1. RuMo2Se4 (space group P-1), N on Se's site, site 2i at 0.37 0.63 0.27: r2SCAN with HSE06 band edges (remark: further charges may be stable) acceptor level (0/1−) above E$_v$ 0.33 eV, acceptor level (0/1−) below E$_c$ 0.59 eV
2. dicobalt chloride trihydroxide (Co$_2$(OH)$_3$Cl) (space group No. 12), (1 1 0) surface, outermost layer half a plane of Co, subsurface H, from the bulk band edges: HSE06 conduction band minimum below the vacuum level 2.82 eV
3. dolomite-type BaTi(BO3)2 (space group R-3), Be on B's site: r2SCAN with HSE06 band edges (remark: further charges may be stable; The perfect crystal gains by a distortion that a defect or a carrier set off in another calculation, so it is probably unstable at 0 K, and these numbers are for the undistorted form) acceptor level (0/1−) above E$_v$ 1.04 eV, acceptor level (0/1−) below E$_c$ 3.20 eV
4. CdPdF$_6$ (space group No. 148), point defect Y$_{\mathrm{Cd}}$: r2SCAN with HSE06 band edges (remark: further charges may be stable) unpaired electron count at charge +1 0.00, unpaired electron count at charge 0 1
5. Cs$_2$Zn(N$_3$)$_4$ (space group No. 29), (0 1 0) surface, outermost layer Cs (out of Cs$_2$N$_2$), subsurface half a plane of N, half a plane of N, half a plane of N, CsN$_2$ (out of Cs$_2$N$_2$) and N, from the bulk band edges: r2SCAN conduction band minimum below the vacuum level 0.34 eV
6. Ruddlesden-Popper K$_3$Cu$_2$F$_7$, (1 0 1) surface, outermost layer K, subsurface F, K and F: r2SCAN WF 2.83 eV
7. Sn$_2$(BF$_4$)F$_3$ (space group No. 62), (0 0 1) surface, outermost layer Sn, subsurface F, from the bulk band edges: r2SCAN+rVV10 conduction band minimum below the vacuum level 2.14 eV
8. TaW3 (space group Fm-3m), dilute Si solute: r2SCAN (remark: it replaces W; with a chemical potential of -0.03 eV for the replaced atom) solution enthalpy referenced to the pure solute element 0.57 eV
9. DyTiGe (space group No. 129), isolated As solute atom: r2SCAN (remark: it replaces Ge) dissolution enthalpy under solute-saturated conditions 0.13 eV, solute misfit volume -2.2 Å³ per solute atom
10. BaCu2SnS4 (space group P3121), Ba vacancy, in the growth that favours it most: r2SCAN with HSE06 band edges (remark: further charges may be stable) E$_{form}$ (E$_F$ at midgap) 1.52 eV
11. huntite-type neodymium iron borate, (11-23) surface, outermost layer O, subsurface 2 O, O and Nd, from the bulk band edges: HSE06 (remark: 4f levels left out) ionization energy 7.75 eV
12. NdPt5 (space group P6/mmm), (10-10) surface, ending in half a plane of Pt over 2 Pt and, on the other side, ending in half a plane of Pt over NdPt: r2SCAN mean E$_{surf}$ 1.77 J m-2, mean tensile surface stress τ (in-plane average) 1.9 N/m
13. MgAl$_2$TiO$_6$ (space group No. 146), point defect Mg$_{\mathrm{Al}}$, position 3a, x/a = 0, y/b = 0, z/c = 0.71: r2SCAN with HSE06 band edges (remark: further charges may be stable) full width at half maximum of the emission band at 300 K for electron capture at charge 0 0.72 eV
14. PmTh2Pd (space group Cmcm): r2SCAN nearest-neighbour Th–Pd distance 2.93 Å, nearest-neighbour Pm–Pd distance 3.09 Å
15. CdZn4Te4Se (space group Imm2), Se vacancy: r2SCAN+rVV10 with HSE06 band edges no-phonon line energy for electron trapping by the defect in charge state +2 1.12 eV, lattice reorganization energy λ (e⁻ capture, initial q = +2) 0.93 eV, mean phonon energy E$_{ph}$ for capture of an electron by the +2 charge state 7 meV, Huang–Rhys factor (lower bound) for electron capture in the +2 charge state 134.8, classical barrier for nonradiative electron capture in the +2 charge state 0.01 eV
16. Mg$_2$BrCl$_3$ (space group No. 166), point defect V$_{\mathrm{Cl}}$: DD-RSH-CAM (remark: further charges may be stable) donor level (1+/0) above E$_v$ 5.82 eV, donor level (1+/0) below E$_c$ 2.60 eV, acceptor level (0/1−) above E$_v$ 6.17 eV, acceptor level (0/1−) below E$_c$ 2.24 eV
17. SmCuS2 (space group P21/c), (010) surface, ending in Sm over S, from the bulk band edges: r2SCAN (remark: 4f levels left out) conduction band minimum below the vacuum level 2.06 eV
18. inverse spinel magnesium gallium oxide (space group No. 74), point defect Zn$_{\mathrm{Ga}}$, 4e Wyckoff site, (x, y, z) = (0, 0.25, 0.63): HSE06 (remark: further charges may be stable) acceptor level (0/1−) above E$_v$ 0.86 eV, acceptor level (0/1−) below E$_c$ 3.69 eV
19. Gd$_2$Ti$_{1.5}$Ru$_{0.5}$O$_7$ (space group No. 227), random substitutional alloy: r2SCAN heat of mixing 9.5 meV per atom, ΔH$_{mix}$/[x(1 − x)] 0.278 eV per shared site, density 6.88 g/cc, V/V$_{Vegard}$ − 1 0.1 %
20. Cu$_2$Ga$_2$Te$_3$S (space group No. 5), (1 1 -1) surface, outermost layer CuGaTeS, subsurface GaTe, from the bulk band edges: r2SCAN+rVV10 conduction band minimum below the vacuum level 4.11 eV
21. lead chloride hydroxide (Pb(OH)Cl) (space group No. 62), (1 0 1) surface, outermost layer Cl, subsurface H: r2SCAN energy of the lowest unoccupied surface state below the CBM 0.23 eV, scalar surface stress ½ Tr f (positive if tensile) 0.4 N/m
22. indium tellurate (In$_2$TeO$_6$) (space group No. 150), point defect F$_{\mathrm{O}}$, at (x, y, z) = (0.13, 0.59, 0.27), Wyckoff 6g: HSE06 (remark: further charges may be stable) donor level (1+/0) above E$_v$ 3.06 eV, donor level (1+/0) below E$_c$ 0.03 eV
23. Ce$_3$Si$_2$S$_8$Br (space group No. 15), (1 1 0) surface, outermost layer half a plane of Br, subsurface Ce, from the bulk band edges: r2SCAN conduction band minimum below the vacuum level 4.35 eV
24. MgGa$_2$SiAs$_4$ (space group No. 121), point defect V$_{\mathrm{As}}$: DD-RSH-CAM (remark: further charges may be stable) transition level (3+/1+) above E$_v$ 0.10 eV, transition level (3+/1+) below E$_c$ 1.61 eV, donor level (1+/0) above E$_v$ 1.05 eV, donor level (1+/0) below E$_c$ 0.66 eV, acceptor level (0/1−) above E$_v$ 1.07 eV, acceptor level (0/1−) below E$_c$ 0.65 eV
25. Cd$_2$ZnSe$_3$ (space group No. 44), self-trapped electron polaron: r2SCAN+rVV10 (remark: no self-trapped carrier was found) polaron self-trapping energy 0.00 eV
26. LaYZn2As2O2 (space group P4mm), N_{O}: HSE06 acceptor level (0/1−) above E$_v$ 0.01 eV, acceptor level (0/1−) below E$_c$ 1.56 eV
27. YAgSb$_2$ (space group No. 129), (1 0 0) surface, outermost layer YAgSb$_2$, subsurface YAgSb$_2$: r2SCAN WF 4.25 eV
28. Tm(SeO$_3$)Cl (space group No. 62), (0 0 1) surface, outermost layer Cl, subsurface O: r2SCAN displacement of surface chlorine atoms away from the middle of the slab 0.39 Å
29. Ag$_2$SnGeS$_4$ (space group No. 31), point defect V$_{\mathrm{Ge}}$: r2SCAN with HSE06 band edges unpaired electron count at charge +2 0.00, unpaired electron count at charge +1 1, unpaired electron count at charge 0 0.00, unpaired electron count at charge -2 0.00, unpaired electron count at charge -4 0.00
30. CrSiTe3 (space group R-3): HSE06 calculated monolayer band gap 1.09 eV
31. Ca$_4$PdN$_2$ (space group No. 63), point defect V$_{\mathrm{N}}$: r2SCAN with HSE06 band edges (remark: further charges may be stable) double donor level (2+/1+) above E$_v$ 0.32 eV, double donor level (2+/1+) below E$_c$ 0.44 eV
32. Sr$_2$CuGaO$_3$S (space group No. 129), point defect Mg$_{\mathrm{Cu}}$: HSE06 donor level (1+/0) above E$_v$ 2.04 eV, donor level (1+/0) below E$_c$ 0.02 eV